Relaxed structures from a DFT study of an ordered monolayer of the phosphonic acid C8H19O3P (R-PO(OH)2 → RPO3H* + ½ H2, R = octyl) on bare Nb(110)

They can include metastable forms, forms that only their symmetry keeps from distorting, and reference structures, such as a clean host or a free molecule. Many lattices were held, and may come from another functional. Learned potentials proposed many of the starting structures, and made any amorphous part.

A slab (16 C, 36 H, 20 Nb, 6 O and 2 P atoms), relaxed in rev-vdW-DF2 with the first 10 atoms held:
80
Lattice="2.8527 8.0686 0 -3.8036 2.6895 0 0 0 42" pbc="T T F"
Nb -1.902 1.345 1
Nb -2.853 4.034 1
Nb 0 4.034 1
Nb -0.951 6.724 1
Nb 1.902 6.724 1
Nb 0 0 3.329
Nb -0.951 2.69 3.329
Nb -1.902 5.379 3.329
Nb 0.951 5.379 3.329
Nb 0 8.069 3.329
Nb -1.883 1.337 5.648
Nb -0.978 6.719 5.636
Nb 1.909 6.743 5.581
Nb -2.833 4.031 5.694
Nb -0.014 4.024 5.675
Nb 0.961 5.434 7.765
Nb -0.037 8.072 7.927
Nb -0.955 10.724 7.859
Nb -0.988 2.659 8.004
Nb -1.859 5.35 8.024
O 1.275 4.22 9.654
O -0.521 1.124 9.814
O -1.236 4.053 9.944
O 0.047 8.059 10.168
H -2.05 2.994 10.744
P 0.117 4.41 10.657
H -0.041 6.696 10.702
P 1.173 8.902 10.803
O -2.271 2.193 11.336
O 0.027 5.832 11.286
H 0.469 2.364 11.838
H 2.011 7.046 12.015
C 0.475 3.426 12.128
H -2.272 6.363 12.348
C 1.72 8.068 12.301
H -0.213 0.497 12.646
H -1.46 3.465 13.11
H -0.276 7.627 13.062
C -0.412 3.71 13.349
C 0.679 8.046 13.427
H -0.382 4.79 13.579
H 0.465 9.079 13.758
H 0.131 1.846 14.324
H 1.395 6.184 14.265
C 0.015 2.916 14.585
C 1.182 7.215 14.61
H 1.018 3.253 14.916
H 2.152 7.625 14.957
H -1.972 2.682 15.4
H -0.757 6.739 15.439
C -0.979 3.04 15.741
C 0.204 7.175 15.781
H -1.116 4.108 16
H -0.032 8.209 16.1
H -0.355 1.208 16.71
H 0.967 5.347 16.663
C -0.561 2.26 16.987
C 0.719 6.379 16.981
H 1.672 6.825 17.331
H 0.398 2.665 17.365
H -2.551 1.858 17.736
H -1.217 5.869 17.794
C -1.6 2.291 18.107
C -0.273 6.334 18.142
H -1.831 3.342 18.37
H -0.538 7.367 18.438
H 0.514 4.544 19.064
H 1.957 8.566 19.086
C -1.158 1.536 19.362
C 0.24 5.572 19.364
H -0.227 1.992 19.747
H 1.175 6.045 19.719
H -0.293 9.115 20.113
H -1.71 5.038 20.182
C -0.774 5.524 20.506
C 0.637 9.592 20.465
H -2.469 2.547 20.786
H -1.031 6.539 20.852
H -0.389 4.962 21.371
H 0.981 9.037 21.351

A slab (16 C, 36 H, 20 Nb, 6 O and 2 P atoms), relaxed in rev-vdW-DF2 with the first 10 atoms held:
80
Lattice="-6.6563 2.6895 0 -0.9509 -5.3791 0 0 0 42" pbc="T T F"
Nb -2.853 -4.034 1
Nb -6.656 -1.345 1
Nb -3.804 -1.345 1
Nb -0.951 -1.345 1
Nb -4.755 1.345 1
Nb -4.755 -2.69 3.329
Nb -1.902 -2.69 3.329
Nb -5.705 0 3.329
Nb -2.853 0 3.329
Nb 0 0 3.329
Nb -2.856 -4.024 5.645
Nb -6.65 -1.353 5.621
Nb -0.931 -1.34 5.644
Nb -3.794 -1.359 5.66
Nb -4.759 1.343 5.677
Nb -2.804 -0.015 7.817
Nb -5.693 -0.022 7.878
Nb -0.978 -5.298 7.951
Nb -1.845 -2.726 7.98
Nb -4.784 -2.596 8.133
O -5.048 1.347 9.595
O -2.053 -2.638 10.166
O -4.512 -1.94 10.226
O -2.749 -0.15 10.324
O -0.317 0.034 10.292
H -1.701 0.02 10.407
P -3.11 -1.656 10.722
P -5.937 1.712 10.824
H -0.712 -2.635 10.872
O -6.552 0.381 11.417
H -5.814 -1.927 11.969
C -6.206 -2.895 12.303
C -2.954 -1.761 12.526
H -5.379 -3.495 12.706
H -1.877 -1.886 12.731
H -3.444 -2.698 12.842
H -1.554 -4.955 12.874
H -2.966 0.346 12.939
H -4.564 -0.4 13.038
C -3.501 -0.557 13.289
C -7.304 -2.674 13.362
H -6.643 1.742 13.821
H -6.583 -0.733 13.951
C -6.839 -1.692 14.44
C -3.339 -0.674 14.803
H -5.906 -2.069 14.897
H -2.15 -3.758 15.1
H -2.27 -0.809 15.053
H -4.331 -3.923 15.151
H -3.854 -1.585 15.166
H -4.96 0.676 15.261
C -1.206 -4.125 15.546
C -3.894 0.55 15.529
H -1.452 -5.079 16.053
H -0.491 -2.156 16.073
C -0.703 -3.118 16.581
H -6.39 -0.781 16.982
C -3.759 0.5 17.048
H -4.789 -2.738 17.336
H -2.693 0.388 17.321
H -2.634 -2.516 17.358
H -4.267 -0.405 17.434
H -5.405 1.839 17.454
C -1.659 -2.868 17.746
C -4.339 1.737 17.733
H -0.943 -0.893 18.232
H -1.861 -3.825 18.267
C -1.115 -1.855 18.752
H -6.78 0.495 19.098
C -5.16 -3.658 19.256
H -4.092 -3.721 19.529
H -5.344 -1.504 19.538
H -3.015 -1.264 19.648
H -6.876 -2.387 19.706
H -4.675 0.801 19.655
C -5.795 -2.436 19.918
C -2.023 -1.627 19.958
H -2.169 -2.56 20.526
H -1.596 -0.881 20.648
H -5.665 -2.448 21.011

A slab (16 C, 36 H, 20 Nb, 6 O and 2 P atoms), relaxed in rev-vdW-DF2 with the first 10 atoms held:
80
Lattice="2.8527 8.0686 0 -3.8036 2.6895 0 0 0 42" pbc="T T F"
Nb -1.902 1.345 1
Nb -2.853 4.034 1
Nb 0 4.034 1
Nb -0.951 6.724 1
Nb 1.902 6.724 1
Nb 0 0 3.329
Nb -0.951 2.69 3.329
Nb -1.902 5.379 3.329
Nb 0.951 5.379 3.329
Nb 0 8.069 3.329
Nb -2.861 4.035 5.649
Nb 0.016 4.039 5.632
Nb -0.948 6.708 5.592
Nb 1.914 6.738 5.641
Nb -1.907 1.366 5.654
Nb -0.007 8.053 7.813
Nb -0.941 2.771 7.923
Nb -1.861 5.406 7.909
Nb -0.031 0.06 8.011
Nb 1.03 5.371 7.987
O 1.271 9.005 9.386
O 1.219 5.201 10.242
O -2.025 5.39 10.183
O -1.027 3.128 10.333
H -1.462 4.078 10.395
O -0.611 10.345 10.39
P -2.023 1.882 10.553
H 0.29 6.33 10.815
P -1.897 6.717 10.952
O -0.363 7.003 11.228
C -1.579 1.308 12.2
H -0.478 1.318 12.23
H 0.942 8.337 12.317
H 0.108 3.888 12.501
C 1.205 3.863 12.61
H -2.335 5.539 12.97
H -1.968 3.277 13.057
H 1.49 5.93 13.225
C -2.187 2.214 13.281
H -0.434 10.189 13.26
C 1.686 4.914 13.616
H -1.022 7.518 13.735
C -1.662 1.887 14.678
H -0.559 1.963 14.68
H -0.081 4.923 14.867
H 0.959 8.898 14.915
C 1.007 4.742 14.976
H 1.109 3.688 15.303
H -2.015 3.848 15.523
H 1.483 6.711 15.742
H -3.337 2.704 15.782
C -2.236 2.789 15.77
C 1.569 5.655 16.063
H -1.15 8.146 16.181
H -0.579 2.54 17.134
C -1.683 2.47 17.157
H -0.204 5.728 17.298
H -1.912 1.413 17.401
C 0.869 5.473 17.409
H 0.898 4.401 17.692
H -2.002 4.426 18.029
H -3.325 3.288 18.308
C -2.223 3.367 18.269
H 1.454 7.376 18.258
C 1.471 6.305 18.539
H -1.263 8.728 18.662
C -1.639 3.026 19.639
H -0.537 3.097 19.588
H -0.315 6.412 19.743
H -1.862 1.966 19.867
C 0.744 6.118 19.87
H 0.733 5.043 20.129
H -1.959 4.975 20.565
C -2.162 3.911 20.769
H 1.35 7.994 20.802
H -3.25 3.798 20.89
C 1.364 6.913 21.017
H -1.388 9.31 21.179
H -1.689 3.66 21.731
H 0.822 6.753 21.961

A slab (16 C, 36 H, 20 Nb, 6 O and 2 P atoms), relaxed in rev-vdW-DF2 with the first 10 atoms held:
80
Lattice="2.8527 8.0686 0 -3.8036 2.6895 0 0 0 42" pbc="T T F"
Nb -1.902 1.345 1
Nb -2.853 4.034 1
Nb 0 4.034 1
Nb -0.951 6.724 1
Nb 1.902 6.724 1
Nb 0 0 3.329
Nb -0.951 2.69 3.329
Nb -1.902 5.379 3.329
Nb 0.951 5.379 3.329
Nb 0 8.069 3.329
Nb -2.835 4.03 5.631
Nb 0.012 4.025 5.649
Nb 1.901 6.751 5.622
Nb 0.936 9.406 5.619
Nb -0.955 6.734 5.65
Nb 2.824 8.083 7.81
Nb -0.901 2.678 7.884
Nb 0.896 5.43 7.903
Nb -1.889 5.36 8.034
Nb -0.035 8.099 8.043
O -0.854 2.956 10.144
O 0.561 5.106 10.066
O -2.146 5.493 10.134
O -0.221 8.275 10.153
H -2.341 3.055 10.349
O -3.34 2.768 10.406
P 0.459 3.641 10.608
H 1.116 6.054 10.933
P -0.612 9.403 11.094
O 1.726 6.628 11.598
H -1.401 1.156 12.156
C 0.573 3.829 12.409
H 1.461 4.471 12.532
C 0.434 9.385 12.547
H -0.286 4.44 12.736
H -2.602 4.454 12.676
H -2.452 2.32 13.006
H -0.003 7.33 13.064
C 0.733 2.57 13.271
H -0.256 2.198 13.57
C 0.064 8.306 13.572
H -0.929 8.523 14.002
H 2.104 8.059 14.22
H -1.178 5.654 14.253
C -2.236 5.506 14.535
C 1.113 8.228 14.68
H -2.207 3.4 15.045
H 1.252 3.767 15.008
H 0.837 6.158 15.226
H 1.177 9.211 15.187
C -2.354 4.372 15.557
C 0.859 7.146 15.724
H 0.416 1.661 15.949
H -0.143 7.285 16.172
H -0.34 4.39 16.342
H -0.886 9.689 16.367
C -1.373 4.467 16.726
C 1.919 7.14 16.825
H -1.447 5.47 17.189
H -1.585 2.397 17.327
H 1.949 8.138 17.303
H 1.681 5.076 17.429
C -1.596 3.4 17.799
C 1.7 6.078 17.9
H -2.609 3.518 18.227
H 0.702 6.217 18.355
H 0.446 3.295 18.486
H -0.043 8.643 18.532
C -0.56 3.439 18.921
C -1.037 8.792 18.994
H -0.551 4.449 19.37
H -1.008 9.801 19.446
H -0.8 1.379 19.609
H -1.276 6.731 19.678
C -0.792 2.403 20.02
C -1.253 7.752 20.093
H -1.76 2.563 20.523
H 1.593 5.227 20.615
H -0.003 2.45 20.787
H -0.449 7.79 20.846

A slab (16 C, 36 H, 20 Nb, 6 O and 2 P atoms), relaxed in rev-vdW-DF2 with the first 10 atoms held:
80
Lattice="2.8527 8.0686 0 -3.8036 2.6895 0 0 0 42" pbc="T T F"
Nb -1.902 1.345 1
Nb -2.853 4.034 1
Nb 0 4.034 1
Nb -0.951 6.724 1
Nb 1.902 6.724 1
Nb 0 0 3.329
Nb -0.951 2.69 3.329
Nb -1.902 5.379 3.329
Nb 0.951 5.379 3.329
Nb 0 8.069 3.329
Nb -2.857 4.046 5.614
Nb 0.944 9.406 5.608
Nb 0.007 4.05 5.663
Nb -0.95 6.718 5.664
Nb 1.901 6.719 5.657
Nb -1.947 5.417 7.842
Nb 0.035 8.045 7.84
Nb -1.068 2.691 7.89
Nb -3.725 2.693 7.976
Nb 0.981 5.388 8.033
O 1.304 3.891 9.815
O 0.53 6.903 9.876
O -1.013 2.836 10.071
O 2.82 8.019 10.125
H -0.269 5.769 10.718
H -1.832 1.711 10.835
P 0.116 3.608 10.773
P 1.519 7.66 10.833
O -0.437 4.977 11.333
O 0.81 8.95 11.392
H -2.79 4.438 11.881
H -1.532 8.444 11.995
C 0.528 2.668 12.248
C 1.798 6.694 12.322
H -0.451 2.358 12.661
H 0.811 6.432 12.74
H -3.082 2.414 12.923
H -1.511 6.439 12.898
C -2.441 6.041 13.332
C -1.146 10.083 13.383
H 0.807 4.212 13.745
H 2.105 8.254 13.801
H -1.588 4.179 14.007
H -0.266 8.233 14.049
C -2.091 5.06 14.45
C -0.761 9.113 14.501
H -3.025 4.675 14.906
H 2.124 6.037 14.986
H -1.77 2.017 15.078
H -0.269 6.04 15.076
C -1.199 5.654 15.539
C 0.159 9.713 15.563
H -3.175 2.531 16.017
H -1.697 6.534 15.988
H -0.35 3.772 16.181
H 1.01 7.83 16.2
C -0.841 4.654 16.637
C 0.531 8.715 16.66
H -1.772 4.272 17.098
H -0.396 8.337 17.136
H -0.471 1.59 17.268
H 0.996 5.61 17.268
C -1.401 1.216 17.739
C 0.063 5.229 17.727
H -1.879 2.099 18.202
H -0.427 6.109 18.185
H 0.905 3.343 18.354
H 2.288 7.394 18.356
C 0.411 4.216 18.818
C 1.805 8.27 18.826
H -0.524 3.829 19.262
H 0.872 7.889 19.28
H -3.002 3.837 19.509
H -1.556 7.862 19.521
C -0.143 0.756 19.925
C 1.299 4.78 19.927
H -0.631 1.584 20.465
H 0.801 5.609 20.456
H -3.69 2.669 20.664
H -2.255 6.697 20.672

A slab (16 C, 36 H, 20 Nb, 6 O and 2 P atoms), relaxed in rev-vdW-DF2 with the first 10 atoms held:
80
Lattice="2.8527 8.0686 0 -3.8036 2.6895 0 0 0 42" pbc="T T F"
Nb -1.902 1.345 1
Nb -2.853 4.034 1
Nb 0 4.034 1
Nb -0.951 6.724 1
Nb 1.902 6.724 1
Nb 0 0 3.329
Nb -0.951 2.69 3.329
Nb -1.902 5.379 3.329
Nb 0.951 5.379 3.329
Nb 0 8.069 3.329
Nb -0.951 6.729 5.621
Nb 1.879 6.708 5.602
Nb -1.897 1.349 5.652
Nb -2.846 4.031 5.651
Nb -0.001 4.017 5.668
Nb -0.96 10.663 7.766
Nb -1.901 5.447 7.851
Nb -0.906 2.673 7.982
Nb 0.9 5.443 8.018
Nb -0.014 8.009 8.003
O -2.546 2.729 9.639
O 0.733 2.513 9.772
O 0.58 5.452 10.225
O 0.271 8.007 10.214
P -2.982 3.884 10.588
H 1.475 8.738 10.7
H -2.073 7.112 10.89
P 0.106 6.694 11.01
O -0.561 0.928 11.274
O -1.398 6.636 11.477
H -0.92 4.2 11.776
C -1.922 3.838 12.051
H -1.809 2.756 12.245
H 2.093 6.765 12.283
C 1.031 6.64 12.555
H 0.928 5.598 12.91
H -2.706 5.603 13.049
C -2.503 4.546 13.284
H 0.714 8.655 13.303
H 0.33 1.399 13.539
C 0.628 7.613 13.662
H -0.432 7.454 13.932
H -0.56 4.806 14.221
C -1.578 4.473 14.5
H 2.573 7.573 14.609
H -1.469 3.419 14.823
C 1.514 7.416 14.894
H 1.447 6.36 15.223
H -2.126 6.384 15.35
H -1.626 1.32 15.734
C -2.076 5.324 15.671
H 0.687 2.348 15.923
C 1.161 8.332 16.062
H 0.104 8.171 16.352
H -0.15 5.443 16.651
C -1.2 5.212 16.918
H -3.538 2.894 16.985
H -1.195 4.16 17.266
C 2.061 8.119 17.278
H 1.99 7.062 17.604
H -1.618 7.177 17.727
H -1.044 2.023 18.129
C -1.637 6.122 18.067
H 1.112 3.22 18.329
C -1.133 0.966 18.452
H 0.658 8.895 18.732
H 0.294 6.155 19.036
C -0.762 5.975 19.312
H -2.993 3.563 19.393
C -0.249 0.739 19.679
H -0.807 4.927 19.662
H 2.508 7.754 20.003
H -1.097 7.967 20.137
C -1.161 6.912 20.452
H -0.486 2.724 20.55
C -0.592 1.666 20.844
H -2.198 6.726 20.777
H -1.633 1.519 21.176
H -0.506 6.784 21.328
H 0.065 1.492 21.71

A slab (8 C, 18 H, 12 Nb, 3 O and 1 P atoms), relaxed in rev-vdW-DF2 with the first 6 atoms held:
42
Lattice="0.9509 5.3791 0 -3.8036 2.6895 0 0 0 42" pbc="T T F"
Nb -1.902 1.345 1
Nb -2.853 4.034 1
Nb 0 4.034 1
Nb 0 0 3.329
Nb -0.951 2.689 3.329
Nb -1.902 5.379 3.329
Nb -1.903 1.345 5.66
Nb -2.854 4.023 5.671
Nb 0.004 4.037 5.664
Nb -1.907 5.373 7.774
Nb -0.95 2.676 7.991
Nb -3.776 2.733 8.118
O -0.951 2.961 10.178
O -3.528 2.839 10.26
H -3.204 5.446 10.546
O -2.258 5.077 10.6
P -2.252 3.487 10.806
H -1.415 1.204 12.421
C -2.118 3.257 12.588
H -1.18 3.774 12.868
H -2.138 6.728 12.943
C -2.087 1.8 13.067
H -2.938 3.817 13.073
C -1.638 1.72 14.527
H 0.005 5.047 14.479
H -0.631 2.176 14.619
H -1.658 5.234 15.05
C -0.648 5.686 15.106
H -2.302 2.35 15.151
H 0.499 3.588 16.547
H -0.088 0.711 16.6
C -0.154 5.653 16.552
H -1.154 3.821 17.125
C -0.134 4.254 17.166
H -0.792 6.314 17.17
C 0.368 4.231 18.61
H -2.837 4.821 18.64
H -2.408 7.331 18.643
H -0.676 2.426 19.249
C 0.349 2.833 19.226
H -0.249 4.916 19.221
H -3.073 5.526 20.258

A slab (8 C, 18 H, 12 Nb, 3 O and 1 P atoms), relaxed in rev-vdW-DF2 with the first 6 atoms held:
42
Lattice="0.9509 5.3791 0 -3.8036 2.6895 0 0 0 42" pbc="T T F"
Nb -1.902 1.345 1
Nb -2.853 4.034 1
Nb 0 4.034 1
Nb 0 0 3.329
Nb -0.951 2.689 3.329
Nb -1.902 5.379 3.329
Nb -2.84 4.049 5.669
Nb -0.011 4.029 5.666
Nb -0.952 6.723 5.664
Nb -0.001 0.003 7.714
Nb -0.932 2.712 8.102
Nb -1.906 5.384 8.083
O -1.12 2.826 10.202
O -1.695 5.349 10.251
P -1.096 4.135 11.003
H -2.723 6.527 10.983
O 0.408 4.435 11.442
H -3.096 3.817 12.153
C -2.057 3.948 12.507
H -1.56 1.857 12.791
H -2.017 4.906 13.057
C -1.654 2.773 13.405
H -0.657 2.96 13.844
H -2.708 7.693 14.039
C -2.685 2.544 14.511
H -1.146 5.876 14.927
H -2.834 3.486 15.076
C -1.363 6.807 15.487
H -1.371 1.688 16.007
H 0.416 3.552 15.985
C -2.461 6.536 16.516
H -1.836 4.522 17.013
H -2.707 7.478 17.044
C -2.105 5.458 17.54
H -0.341 2.208 17.966
H -1.196 5.761 18.097
C -3.236 5.177 18.53
H -2.663 3.131 19.028
H 0.313 3.421 19.065
C -2.902 4.079 19.539
H 0.061 1.2 20.224
H -2.027 4.353 20.151

A slab (8 C, 18 H, 12 Nb, 3 O and 1 P atoms), relaxed in rev-vdW-DF2 with the first 6 atoms held:
42
Lattice="0.9509 5.3791 0 -3.8036 2.6895 0 0 0 42" pbc="T T F"
Nb -1.902 1.345 1
Nb -2.853 4.034 1
Nb 0 4.034 1
Nb 0 0 3.329
Nb -0.951 2.689 3.329
Nb -1.902 5.379 3.329
Nb -1.88 1.386 5.653
Nb -2.852 4.033 5.698
Nb -0.01 4.004 5.664
Nb -1.82 5.411 7.846
Nb 0.898 5.372 7.914
Nb -0.958 2.675 8.099
O -3.139 5.297 9.729
O -2.56 2.805 9.835
H -0.583 4.626 10.447
P -2.643 4.135 10.626
O -1.211 4.494 11.233
H -0.928 1.219 11.662
C 0.098 1.313 12.061
H -2.393 7.277 12.436
H 0.146 2.29 12.577
C -3.38 2.843 13.01
H -2.373 2.985 13.446
H -0.662 5.265 13.656
C 0.329 5.417 14.121
H -3.065 6.022 14.559
H -0.681 0.998 14.672
C 0.606 4.285 15.111
H -1.459 3.896 15.617
H -2.234 7.157 15.626
C -0.509 4.12 16.144
H -0.046 2.068 16.666
H -0.675 5.086 16.66
C -0.238 3.031 17.182
H -2.314 2.628 17.624
H -3.108 5.957 17.731
C -1.383 2.851 18.179
H -0.96 0.775 18.713
H -1.565 3.809 18.699
C -1.122 1.749 19.206
H -0.222 1.968 19.803
H -1.968 1.636 19.903

A slab (16 C, 36 H, 28 Nb, 6 O and 2 P atoms), relaxed in rev-vdW-DF2 with the first 14 atoms held:
88
Lattice="4.7545 10.7582 0 -3.8036 2.6895 0 0 0 42" pbc="T T F"
Nb -1.902 1.345 1
Nb -2.853 4.034 1
Nb 0 4.034 1
Nb -0.951 6.724 1
Nb 1.902 6.724 1
Nb 0.951 9.413 1
Nb 3.804 9.413 1
Nb 0 0 3.329
Nb -0.951 2.689 3.329
Nb -1.902 5.379 3.329
Nb 0.951 5.379 3.329
Nb 0 8.069 3.329
Nb 2.853 8.069 3.329
Nb 1.902 10.758 3.329
Nb -2.845 4.04 5.594
Nb -0.01 4.067 5.64
Nb 1.862 6.708 5.646
Nb -0.995 6.762 5.692
Nb 0.979 9.39 5.686
Nb 3.849 9.381 5.69
Nb 2.869 12.065 5.666
Nb -0.869 2.684 7.761
Nb -1.986 5.437 7.834
Nb 2.82 7.951 7.817
Nb -3.69 2.698 7.893
Nb 2.002 10.701 8.021
Nb 0.852 5.441 8.101
Nb -0.153 8.128 8.105
O 2.612 9.183 9.717
O 1.358 12.122 9.682
O 0.521 5.547 10.301
O -0.153 8.023 10.333
P 3.908 9.183 10.566
H 1.311 4.232 10.781
H 0.183 9.651 10.88
O -1.843 6.165 10.976
P -0.324 6.637 10.986
H 3.592 11.395 11.215
O 0.283 10.526 11.373
C 3.829 10.483 11.796
H -2.596 2.765 11.893
H 2.238 6.688 12.416
H 2.961 10.283 12.45
C -3.436 2.607 12.595
H 1.565 8.3 12.615
C 0.107 6.714 12.739
H 0.099 2.031 12.934
C 1.505 7.266 13.001
H 0 5.685 13.129
H -0.669 7.323 13.24
H 1.546 12.45 13.172
C 0.266 1.117 13.537
H -1.401 4.052 13.758
H 0.223 10.006 14.046
H -0.625 1.005 14.188
H 3.301 8.892 14.35
C -2.296 3.991 14.408
C 1.909 7.247 14.476
H 1.368 3.444 14.667
C 3.301 7.84 14.697
H 1.885 6.204 14.849
H -2.149 3.091 15.036
H 1.162 7.803 15.078
C -2.372 5.227 15.303
H 2.089 10.582 15.633
H -0.245 5.376 15.696
H 0.49 2.511 15.883
H 1.347 12.154 15.949
C -0.012 10.485 16.143
C -1.192 5.363 16.267
C 1.377 11.105 16.303
H -1.344 7.503 16.496
H 0.012 9.436 16.498
H 3.073 8.324 16.8
H -1.142 4.463 16.912
C -1.272 6.611 17.146
H 4.028 11.215 17.192
H 0.866 6.82 17.535
H -1.489 2.021 17.561
H 1.59 3.898 17.727
C 1.917 11.073 17.733
C 3.299 11.716 17.854
C -0.083 6.765 18.094
H 1.959 10.024 18.084
H 1.205 11.591 18.403
H -0.168 7.678 18.705
H -0.011 5.907 18.783
H -1.066 0.906 18.883

A slab (16 C, 36 H, 28 Nb, 6 O and 2 P atoms), relaxed in rev-vdW-DF2 with the first 14 atoms held:
88
Lattice="4.7545 10.7582 0 -3.8036 2.6895 0 0 0 42" pbc="T T F"
Nb -1.902 1.345 1
Nb -2.853 4.034 1
Nb 0 4.034 1
Nb -0.951 6.724 1
Nb 1.902 6.724 1
Nb 0.951 9.413 1
Nb 3.804 9.413 1
Nb 0 0 3.329
Nb -0.951 2.689 3.329
Nb -1.902 5.379 3.329
Nb 0.951 5.379 3.329
Nb 0 8.069 3.329
Nb 2.853 8.069 3.329
Nb 1.902 10.758 3.329
Nb -2.845 4.045 5.641
Nb 1.905 6.715 5.625
Nb 0.963 9.427 5.629
Nb 0.014 4.039 5.665
Nb -0.952 6.703 5.662
Nb 3.797 9.419 5.695
Nb 2.843 12.105 5.657
Nb -0.952 2.695 7.73
Nb 0.026 8.045 7.704
Nb 2.828 8.066 7.873
Nb 1.889 10.774 7.999
Nb -0.012 0.023 8.106
Nb -1.882 5.353 8.068
Nb 0.972 5.361 8.114
O 1.182 5.22 10.22
O 4.622 10.464 10.219
O 1.576 10.684 10.189
O -2.018 5.404 10.251
O 2.947 8.51 10.527
H 2.28 9.281 10.53
P 0.638 11.745 10.789
H -1.075 4.207 10.887
P 1.097 3.891 10.982
O -0.421 3.54 11.281
H 0.138 6.67 11.947
H -0.489 8.296 12.228
H 3.058 11.909 12.269
H -2.47 2.696 12.561
C -1.944 6.731 12.606
C -0.504 7.263 12.623
C 0.906 11.792 12.567
H 0.821 10.754 12.938
C 2.279 12.399 12.884
H 3.894 9.682 13.035
H -1.989 5.724 13.061
H 1.202 4.688 13.215
H 2.156 7.174 13.592
H 1.526 8.793 13.915
H 0.031 1.626 14.013
C 0.035 7.223 14.056
C 1.462 7.736 14.246
H -0.711 3.204 14.286
C -2.099 1.552 14.361
H -0.02 6.18 14.429
C -0.72 2.153 14.636
H -0.643 7.801 14.714
H 2.639 11.252 14.691
H -2.86 2.071 14.975
H 0.242 10.314 15.386
H -1.969 4.875 15.719
C 1.9 7.624 15.708
H 3.365 9.221 15.72
H 1.083 3.762 15.985
H 1.84 6.562 16.019
C 3.3 8.154 16.011
C -0.295 2.099 16.102
C 1.084 2.712 16.342
H 1.169 8.159 16.344
H -0.297 1.047 16.451
H -1.045 2.625 16.724
H 2.043 10.775 17.225
H -0.129 5.51 17.412
C -0.124 10.697 17.487
H 1.3 12.347 17.592
H -0.917 7.075 17.709
C -2.272 5.369 17.804
H -0.162 9.627 17.765
C 1.254 11.268 17.817
C -0.903 6.015 18.015
H 2.912 8.508 18.107
H -2.25 4.32 18.155
H 0.777 3.193 18.427
H 1.503 11.139 18.882
H -0.588 5.975 19.069

A slab (16 C, 36 H, 28 Nb, 6 O and 2 P atoms), relaxed in rev-vdW-DF2 with the first 14 atoms held:
88
Lattice="-9.509 2.6895 0 -0.9509 -5.3791 0 0 0 42" pbc="T T F"
Nb -2.853 -4.034 1
Nb -9.509 -1.345 1
Nb -6.656 -1.345 1
Nb -3.804 -1.345 1
Nb -0.951 -1.345 1
Nb -7.607 1.345 1
Nb -4.754 1.345 1
Nb -7.607 -2.69 3.329
Nb -4.755 -2.69 3.329
Nb -1.902 -2.69 3.329
Nb -8.558 0 3.329
Nb -5.705 0 3.329
Nb -2.853 0 3.329
Nb 0 0 3.329
Nb -0.969 -1.338 5.65
Nb -4.753 1.307 5.633
Nb -7.586 1.369 5.614
Nb -2.846 -4.018 5.651
Nb -6.655 -1.377 5.717
Nb -9.505 -1.349 5.679
Nb -3.808 -1.339 5.687
Nb -8.527 0.094 7.796
Nb -0.95 -5.328 7.898
Nb -4.755 -2.807 7.868
Nb -1.923 -2.676 7.899
Nb -5.75 -0.004 7.939
Nb -7.614 -2.863 8.135
Nb -2.783 0.017 8.062
O -9.909 -0.923 9.382
O -5.273 -1.451 9.612
O -3.012 -0.413 10.19
H -7.635 0.484 10.172
H -3.462 -3.311 10.348
O -8.104 -2.448 10.263
P -8.962 -1.236 10.614
P -4.163 -1.282 10.703
O -8.117 0.062 10.973
O -3.656 -2.728 11.156
H -0.801 -0.353 11.488
H -5.521 0.253 11.854
H -1.206 -3.261 11.994
C -9.972 -1.385 12.09
H -6.478 -2.12 12.173
C -4.92 -0.614 12.188
C -0.213 -0.028 12.367
H -8.967 1.877 12.55
H -4.119 -0.225 12.84
C -5.788 -1.659 12.904
H -9.317 -1.114 12.937
H -2.907 -4.553 13.313
H -5.137 -2.476 13.264
H -2.279 -1.695 13.33
C -1.134 0.134 13.582
H -7.288 -0.32 13.716
H -7.992 -2.753 14.03
C -1.715 -1.17 14.125
C -6.595 -1.104 14.079
H -1.525 -4.742 14.396
H -0.888 -1.852 14.41
C -7.368 -2.224 14.779
H -5.92 -0.605 14.802
H -6.645 -2.98 15.143
H -3.804 -2.747 15.139
H -3.444 -0.257 15.06
C -2.62 -0.944 15.338
H -8.999 -1.041 15.589
H -8.606 1.874 15.821
C -3.208 -2.23 15.917
C -8.254 -1.782 15.944
H -2.048 -0.414 16.123
H -2.384 -2.925 16.172
C -8.973 -2.966 16.595
H -7.642 -1.256 16.702
H -4.892 -1.298 16.902
H -5.292 -3.807 16.963
H -7.266 1.69 16.958
C -4.077 -2.002 17.155
H -1.163 -4.573 17.38
H -0.696 -1.682 17.628
C -4.668 -3.295 17.716
C -9.902 -2.589 17.748
H -3.473 -1.5 17.933
H -3.873 -3.999 18.016
C -9.626 1.571 18.379
H -9.331 -2.038 18.517
H -5.298 -3.104 18.598
H -8.88 0.879 18.801
H -0.806 -0.832 19.189
